Calculated properties

At the r²SCAN level, L12 CrNi$_3$ ([001] axis strained uniaxially by -1%) shows a volume of 11 Å^3/atom.
At the r²SCAN level, BaPb$_2$O$_3$ in C2/c shows a volume of 22 Å^3/atom.
According to PBEsol+DMFT, TaV$_3$Ga$_4$ in Cm has a theoretical bandgap energy of 0.0 eV.
At the rVV10 level, TaWS3Te in P3m1 (remark: without LO-TO splitting) shows a highest-frequency Γ mode without LO–TO splitting of 375 1/cm.
According to HLE17, ordered PbS0.25Se0.25Te0.5 in R3m, no. 160 has a m$_h$* (harmonic average over directions) of 0.229 m_0.
According to HSE06, TaGe2 in I4/mmm has a theoretical bandgap energy of 0.0 eV. Measurements on TaGe2 (phase not stated) find a band gap of 0 eV (metallic, no gap).
According to DD-r2SCANH, Zn$_6$Se$_5$S in P31m has a theoretical bandgap energy of 3.0 eV.
According to vdW-DF3-opt2, RuIr3 in I4/mmm has an electronic density of states near the Fermi level (within about 0.2 eV) of 0.959 states/eV per atom and an avg. Fermi velocity v$_F$ of 6.374 10⁵ m/s.
At the PET-OMAD-S (machine-learned potential) level, Cs$_2$HgGeSe$_4$ in I$\bar{4}$2m ([110] axis strained uniaxially by -1.2%) shows a volume of 31 Å^3/atom.
At the PET-OMat-S (machine-learned potential) level, VZrTaO6 in P42nm shows a shear modulus (VRH average) of 79.57 GPa, an isotropic Young's modulus in the Voigt–Reuss–Hill (VRH) scheme of 210.9 GPa, an elastic modulus C$_{11}$ of 254.3 GPa, an elastic modulus C$_{12}$ of 174.2 GPa, an elastic modulus C$_{13}$ of 142.2 GPa and an elastic modulus C$_{33}$ of 402.8 GPa.
According to GGA-PBEsol, LuTaS$_4$ in P2/c has an effective mass of electrons of 1.24 m_0.
At the HSE06 level, Ba$_3$MgGe$_2$ in Pn$\bar{3}$m shows a theoretical bandgap energy of 0.0 eV.